Calculated properties

rev-vdW-DF2 predicts that GaScAlBN4 (Aem2, No. 39) (remark: doubtful: it includes the strain energy of another functional's geometry) has a ΔE_mix vs. Aem2 GaAl2BN4 and Aem2 GaSc2BN4 of 51.75 meV/atom.